Calculated properties

- TaN in P6̄m2, solute Ru atoms, rich limits set by the pure elements or spontaneous vacancies, ignoring other compounds: optB86b-vdW on r²SCAN geometries (remark: the same calculation in r2SCAN missed its lab check) equilibrium Ea for Ta-vacancy-assisted diffusion from the ground-state site, Ta-rich 6.17 eV, equilibrium activation energy for diffusion by the Ta vacancy mechanism, relative to its most stable site (N-rich limit) 3.50 eV